With transition-state theory on r2SCAN+rVV10, we obtain for HfCl4 adsorbed on a full inhibitor layer of aniline (bound by aniline → C6H6N* + ½ H2; 3.9 per nm²) on clean copper (100) surface (cell footprint 1.01 nm², gas pressure set to 10 Pa) (remark: not checked against measurements; with estimated vibrations) a log10 of the equilibrium fractional coverage by the intact molecule, ignoring reactions (250 °C) of -7.3.

Calculations on bis(ethylcyclopentadienyl)ruthenium adsorbed on a full inhibitor layer of dichlorodimethylsilane (bound by SiMe2Cl2 + H* → SiC2H6Cl* + HCl; 2.8 per nm²) on a-SiO2 with an OH site density of 4.1 sites/nm² (cell footprint 1.45 nm², gas pressure set to 10 Pa) with transition-state theory on r2SCAN+rVV10 (remark: not checked against measurements; one patch of a glass that a learned potential made; the slab has a lower form; with estimated vibrations) yield a log10 of the equilibrium fractional coverage by the intact molecule, ignoring reactions (250 °C) of -9.2.

With transition-state theory on HSE06-D3(BJ)//r2SCAN+rVV10, we obtain for H2 adsorbed on amorphous HfO2 (6.7 OH/nm²) after the reaction Ru(dmbd)(CO)3 → Ru(dmbd)(CO)2* + CO (cell footprint 1.19 nm², gas pressure set to 10 Pa) (remark: not checked against measurements; one patch of a glass that a learned potential made; the precursor's own reaction is doubtful) a log10 of the equilibrium fractional coverage by the intact molecule, ignoring reactions (250 °C) of -7.7.

Calculations on tricarbonyl(1,3-cyclohexadiene)ruthenium adsorbed on bare W(110) (1.13 nm² cell, gas at 10 Pa) with transition-state theory on r2SCAN+rVV10 yield a log10 of the equilibrium fractional coverage by the intact molecule, ignoring reactions (250 °C) of 0.0.

With transition-state theory on optB88-vdW//r2SCAN+rVV10, we obtain for HfCl4 adsorbed on a full inhibitor layer of bis(dimethylamino)dimethylsilane (bound by SiMe2(NMe2)2 → SiC6H17N2* + ½ H2; 1.2 per nm²) on bare Pt(111) (1.67 nm² cell, gas at 10 Pa) (remark: not checked against measurements; with estimated vibrations) a log10 of the equilibrium fractional coverage by the intact molecule, ignoring reactions (250 °C) of 0.0.

Calculations on isopropanol adsorbed on TiN(100) (clean surface) (cell footprint 1.16 nm², gas pressure set to 10 Pa) with transition-state theory on rev-vdW-DF2//r2SCAN+rVV10 (remark: not checked against measurements; its electronic state is in doubt) yield a log10 of the equilibrium fractional coverage by the intact molecule, ignoring reactions (250 °C) of -5.4.

Calculations on Co(CO)3(NO) adsorbed on amorphous Si3N4 with 4.3 NH2 and 4.3 NH per nm² (1.16 nm² cell, gas at 10 Pa) with transition-state theory on HSE06-D3(BJ)//r2SCAN+rVV10 (remark: not checked against measurements; its electronic state is in doubt; one patch of a glass that a learned potential made; the reference surface relaxed to a lower form; the slab has a lower form) yield a log10 of the equilibrium fractional coverage by the intact molecule, ignoring reactions (250 °C) of -7.9.

With transition-state theory on rev-vdW-DF2//r2SCAN+rVV10, we obtain for (2,4-dimethylpentadienyl)(ethylcyclopentadienyl)ruthenium adsorbed on a full inhibitor layer of aniline (bound by aniline → C6H6N* + ½ H2; 1.9 per nm²), less one molecule per cell, on clean ruthenium (0001) surface (cell footprint 1.57 nm², gas pressure set to 10 Pa) (remark: not checked against measurements; with estimated vibrations) a log10 of the equilibrium fractional coverage by the intact molecule, ignoring reactions (250 °C) of -2.4.

Calculations on H2O adsorbed on a full inhibitor layer of aniline (bound by aniline + OH* → C6H6N* + H2O; 2.3 per nm²) on hydroxylated ZrO2(-111) in the monoclinic phase, with 4.5 bridging OH/nm² (cell footprint 1.33 nm², gas pressure set to 10 Pa) with transition-state theory on ωB97M-V//r2SCAN+rVV10 (remark: r2SCAN+rVV10 missed its lab check on layers' densities and losses) yield a log10 of the equilibrium fractional coverage by the intact molecule, ignoring reactions (250 °C) of -3.3.

With transition-state theory on rev-vdW-DF2//r2SCAN+rVV10, we obtain for (dimethylamino)trimethylsilane adsorbed on Si0.5Ge0.5(100), with OH on each dimer's Si and H on its Ge, on alternate sides of the row (1.22 nm² cell, gas at 10 Pa) (remark: not checked against measurements; one random arrangement of the alloy) a log10 of the equilibrium fractional coverage by the intact molecule, ignoring reactions (250 °C) of -6.6.

With transition-state theory on optB88-vdW//r2SCAN+rVV10, we obtain for MoCl5 adsorbed on a full inhibitor layer of benzenethiol (bound by PhSH + OH* → C6H5S* + H2O; 2.7 per nm²) on a-Al2O3 with an OH site density of 7.2 sites/nm² (cell footprint 1.11 nm², gas pressure set to 10 Pa) (remark: not checked against measurements; one patch of a glass that a learned potential made; the slab has a lower form; with estimated vibrations) a log10 of the equilibrium fractional coverage by the intact molecule, ignoring reactions (400 °C) of -2.7.

With transition-state theory on optB88-vdW//r2SCAN+rVV10, we obtain for MoO2Cl2 adsorbed on a full inhibitor layer of trimethoxy(propyl)silane (bound by Si(nPr)(OMe)3 + H* → SiC5H13O2* + CH4O; 2.0 per nm²), less one molecule per cell, on amorphous TiO2 with 4.1 OH per nm² (1.46 nm² cell, gas at 10 Pa) (remark: not checked against measurements; one patch of a glass that a learned potential made; with estimated vibrations) a log10 of the equilibrium fractional coverage by the intact molecule, ignoring reactions (400 °C) of -4.4.

With transition-state theory on optB88-vdW//r2SCAN+rVV10, we obtain for tetrakis(dimethylamido)hafnium adsorbed on a full inhibitor layer of acetic acid (bound by AcOH + OH* → C2H3O2* + H2O; 3.8 per nm²), less one molecule per cell, on disordered RuO2 layer on Ru(0001), with 3.8 OH per nm² (a model of ruthenium's native oxide) (1.57 nm² cell, gas at 10 Pa) (remark: not checked against measurements; a better pose may have been missed; its electronic state is in doubt; one patch of a glass that a learned potential made; the reference layer relaxed to a lower form; with estimated vibrations) a log10 of the equilibrium fractional coverage by the intact molecule, ignoring reactions (250 °C) of -3.6.

With transition-state theory on r2SCAN+rVV10, we obtain for tricarbonyl(2,3-dimethylbutadiene)ruthenium adsorbed on Si(100)-(2×1) with H-Si-Si-H surface dimers (one H per dimer atom) (cell footprint 1.18 nm², gas pressure set to 10 Pa) (remark: not checked against measurements) a log10 of the equilibrium fractional coverage by the intact molecule, ignoring reactions (250 °C) of -9.4.

Calculations on 3-hexyne adsorbed on clean molybdenum (110) surface (cell footprint 1.12 nm², gas pressure set to 10 Pa) with transition-state theory on optB88-vdW//r2SCAN+rVV10 (remark: not checked against measurements) yield a log10 of the equilibrium fractional coverage by the intact molecule, ignoring reactions (250 °C) of 0.0.

With transition-state theory on r2SCAN+rVV10, we obtain for MoO2Cl2 adsorbed on a full inhibitor layer of butanethiol (bound by BuSH + OH* → C4H9S* + H2O; 4.1 per nm²) on model native oxide of W: a-WO3, 4.1 OH nm⁻² (cell footprint 1.46 nm², gas pressure set to 10 Pa) (remark: not checked against measurements; one patch of a glass that a learned potential made; with estimated vibrations) a log10 of the equilibrium fractional coverage by the intact molecule, ignoring reactions (400 °C) of -7.9.

Calculations on tricarbonyl(trimethylenemethane)ruthenium adsorbed on a full inhibitor layer of butanethiol (bound by BuSH → C4H9S* + ½ H2; 6.1 per nm²) on clean cobalt (0001) surface (cell footprint 1.47 nm², gas pressure set to 10 Pa) with transition-state theory on r2SCAN+rVV10 (remark: not checked against measurements; with estimated vibrations) yield a log10 of the equilibrium fractional coverage by the intact molecule, ignoring reactions (250 °C) of -11.4.

Calculations on MoOCl4 adsorbed on amorphous Ta2O5 with 4.7 OH per nm² (1.27 nm² cell, gas at 10 Pa) with transition-state theory on rev-vdW-DF2//r2SCAN+rVV10 (remark: not checked against measurements; includes a surface proton's move; one patch of a glass that a learned potential made; the slab has a lower form) yield a log10 of the equilibrium fractional coverage by the intact molecule, ignoring reactions (250 °C) of -0.5.